Simulation summary

Y4Si3GeO14 in #6
functional: LDA
remark: doubtful: it includes the strain energy of another functional's geometry
energy relative to the composition-weighted average of Y2Si2O7 and Y2Ge2O7 in their P21/m forms: 3.567 meV/atom